crystal & space group & system & theory & remark & result \\
\hline
Pt2BaAs & I-42d & -3% uniaxial strain along [110], other dimensions held & PET-OMat-S (machine-learned potential) & - & total energy per atom referenced to zero strain 5.409 meV/atom; axial stress under uniaxial loading (tensile positive) -2.127 GPa \\
CrTi2N & R-3m & on the lattice of Zr2CrN & PBEsol+DMFT & - & largest long-lived d-shell local moment in the paramagnetic state 4.793 Bohr magnetons; largest instantaneous d-shell magnetic moment 4.819 Bohr magnetons \\
ZnPb4S4Se & R3m & - & DFT (r2SCAN) & - & electron band mass 0.90 m0 \\
gamma-Ni3Mo & - & - & AM05 & - & mean density of states in a window of roughly ±0.2 eV centred on E_F 0.787 states/eV per atom \\
Zn3Au2Pt & P4/mmm & - & DFT (r2SCAN) & without LO-TO splitting & top zone-centre optical mode 189 cm-1 \\
NiCu2W & Pmmm & on the lattice of WPt2Ni & HSEsol+SOC & - & calculated band-gap energy 0.00 eV \\
AgRbH2I4 & I222 & - & mTASK & doubtful & harmonic mean of the directional hole effective masses 1.292 m0 \\
AlGa4As2P3 & Imm2 & - & hybrid DFT (HSE06) & - & formation enthalpy -0.53 eV atom⁻¹ \\
AlAuS2 & C2/c & - & PET-OMat-S (machine-learned potential) & - & bulk modulus 72 GPa \\
TiCs2Se3 & Cmcm & - & DFT (r2SCAN) & - & cell volume per atom 35.4 Å3/atom \\
BaZn2PtAu & I4mm & - & DFT (PBEsol) & - & cell volume per atom 21.2 Å3/atom \\
Zr2InN & P63/mmc & +1% biaxial strain in the (11-20) plane & DFT (PBEsol) & - & mean density of states in a window of roughly ±0.2 eV centred on E_F 0.411 states/eV per atom; total energy per atom referenced to zero strain 2.906 meV/atom; ⟨σ_∥⟩ (tension positive) 2.729 GPa \\
Al3BP3Sb & Amm2 & - & PET-MAD-S 1.6 (machine-learned potential) & - & elastic-constant Debye temperature T_D 492.7 K \\
GaTaTiC & P-3m1 & on the lattice of HfTaGaC & DFT (PBEsol) & without LO-TO splitting & top zone-centre optical mode 645 cm-1 \\
ZnCa4Se5 & R-3m & - & DFT (r2SCAN) & - & formation enthalpy -1.93 eV atom⁻¹ \\
GaCd2NaSe4 & I-4 & - & DFT (PBEsol) & - & elastic-constant Debye temperature T_D 175.6 K \\